Computed values

Compound & Space group & Case & Functional & Result \\
\hline
Al2TeO6 & P42/mnm & (101) surface, ending in O over Al, O, O and Te & DFT-r2SCAN & outward relaxation of surface O atoms relative to the slab center 0.04 Å \\
hexavanadium tridecaoxide (100) & C2/m & terminated by half a layer of O over O and V & DFT-r2SCAN & outward relaxation of surface O atoms relative to the slab center 0.25 Å \\
cadmium germanium nitride (110) & I-42d & terminated by N over CdGe & DFT-r2SCAN & outward relaxation of surface N atoms relative to the slab center 0.09 Å \\
BaLaCuS3 (101) & Pnma & terminated by Cu over S and S & DFT-r2SCAN & outward relaxation of surface Cu atoms relative to the slab center -0.43 Å \\